First-principles data

clean NiSi(010) slab (Miller indices referred to the Pnma cell with b shortest), N atom (bonded to 2 C and Ta; N-C 1.45 to 1.46 Å, N-Ta 2.05 Å) of intact adsorbed Ta(NMe2)5, 0.44 nm⁻² coverage by r2SCAN ΔSCF on r2SCAN+rVV10 geometries (remark: not checked against measurements; the thin slab distorts; the surface is metastable, as it has a lower form; at best metastable, as a reacted form is lower) → initial-state part of the N 1s shift (relative to N bonded to 2 C and Ta in gaseous Ta(NMe2)5, a mean over 5 such atoms, after adding the adsorbate-free surface's work function) 2.38 eV
hexagonal Ti3SiC2 (space group P6_3/mmc), Zn incorporated on the C sublattice (Zn_C) by RPBE on r2SCAN geometries (remark: not checked against measurements) → defect formation energy of dissolved Zn, carbon chemical potential from diamond, Zn from its bulk 4.80 eV
W on Ga's site near the interface of amorphous Al2O3 on amorphous InGaZnO4, 0.6 Å into the amorphous InGaZnO4 from interface 2, at a site bonded to 5 O by HSE06 hybrid DFT (remark: one site in one model; one charge is only metastable; the glass itself may hold the carrier; not converged with the cell's size) → (+1/0) charge transition level above the a-InGaZnO4 VBM 3.29 eV, energy from the +1/0 transition level up to the amorphous InGaZnO4 CBM -0.67 eV, (+1/0) charge transition level above the a-Al2O3 VBM 3.17 eV, energy from the +1/0 transition level up to the amorphous Al2O3 CBM 2.27 eV
amorphous indium gallium zinc oxide with an atomic ratio of In:Ga:Zn = 4:1:1, In atom (bonded to 6 O; 3.59 Å from the defect) at an O vacancy (charge 0; the missing O was bonded to 3 In and 1 Zn; nearest metals In at 1.9 Å, In at 2.2 Å, Zn at 2.5 Å, In at 2.6 Å and Ga at 3.2 Å) by LAK on r2SCAN geometries (remark: such values missed their lab check, which had only other elements; a learned potential made the glass) → ¹¹⁵In NQCC (C_Q) 248 MHz
GaAs(110), with one OH on each top Ga and one H on each top As, band of the rock of CH3 bonded to Si (the highest in wavenumber of 3 such; 3 modes per cell) at the reacting site after the step O-H* + SiMe3(NMe2) → O-SiMe3* + HNMe2, 1.4 nm² cell by rev-vdW-DF2 (remark: not checked against measurements; the product may have lower forms) → infrared band strength per cell for out-of-plane polarisation 5.8 km/mol
hydroxyl-terminated beta-Ga2O3 (010) surface carrying 5.8 OH/nm² at terminal sites and 5.8 OH/nm² at bridging sites, N atom (in C9H17N2Zr; bonded to 2 C and Zr, and to Ga of the surface) of the adsorbed product of the step O-H* + ZrCp(NMe2)3 → O-Zr(C5H5)(NMe2)2* + HNMe2, 0.73 nm⁻² coverage by PBEsol ΔSCF on r2SCAN+rVV10 geometries (remark: not checked against measurements; the product may have lower forms) → N 1s core-level shift (CLS) vs. gas-phase CpZr(NMe2)3 N bonded to 2 C and Zr, mean of 3 alike atoms 0.01 eV
amorphous indium-zinc oxide (1:3 In:Zn), O atom (bonded to 3 In and 1 Zn; to 3 In and 2 Zn without the defect; 2.93 Å from the defect) at an O vacancy (charge +2; the missing O was bonded to 1 In and 3 Zn; nearest metals Zn at 2.2 Å, Zn at 2.4 Å, Zn at 2.4 Å, In at 2.6 Å and Zn at 3.1 Å) by LAK on r2SCAN geometries (remark: such values missed their lab check; a learned potential made the glass) → NQCC C_Q for ¹⁷O -1.45 MHz
reaction [Co(NO3)(H2O)5]²⁺ + NO3⁻ ⇌ [Co(NO3)2(H2O)4]⁺ + H2O in aqueous solution, ligand, in any protonation state: nitrate by ωB97M-V/SMD//B3LYP-D4 with 12 explicit outer waters (remark: this method missed its lab check; the method's mean absolute error on like measurements is 2.5 log units) → log₁₀ K_bind (25 °C) -1.0, ΔrG° at 25 °C 5.5 kJ/mol
fluorinated α-Al2O3(0001), with 10.2 F per nm², reaction Al* + 3 F* + 2 H2O(g) → Al vacancy + AlF(OH)2(g) + 2 HF(g) at a top Al atom (originally bonded to 3 F and 3 O), in a rebuilt form of the surface, 1.37 nm² cell by rev-vdW-DF2//r2SCAN+rVV10 (remark: r2SCAN+rVV10 missed its lab check on which materials etch; the surface has many rebuilt forms, and lower ones may exist) → overall ΔE per removed atom 4.99 eV
amorphous gallium-zinc oxide (2:1 Ga:Zn), O atom (bonded to 3 Ga and 1 Zn; 2.88 Å from the defect) at interstitial H (charge +1; as a hydroxyl; nearest metals Ga at 2.4 Å, Ga at 2.4 Å, Ga at 2.6 Å, Ga at 2.9 Å and Ga at 2.9 Å) by r2SCAN meta-GGA (remark: such values missed their lab check; a learned potential made the glass; includes a lasting rearrangement of the glass) → NQCC C_Q for ¹⁷O -3.06 MHz, EFG asymmetry parameter η 0.56
amorphous indium-zinc oxide (1:5 In:Zn), O atom (bonded to 1 In and 3 Zn at 1.94 to 2.11 Å), defect-free quenched configuration #3 by HSE06 on r2SCAN geometries (remark: such values missed their lab check; a learned potential made the glass; the sign means little, as η is near 1) → NQCC C_Q for ¹⁷O -2.34 MHz
amorphous indium-gallium oxide (1:2 In:Ga), O atom (bonded to 2 In and 2 Ga; 3.08 Å from the defect) at interstitial H (charge +1; as a hydroxyl; nearest metals Ga at 2.4 Å, In at 2.6 Å, In at 2.7 Å, In at 2.9 Å and Ga at 3.1 Å) by LAK on r2SCAN geometries (remark: such values missed their lab check; a learned potential made the glass) → NQCC C_Q for ¹⁷O -3.38 MHz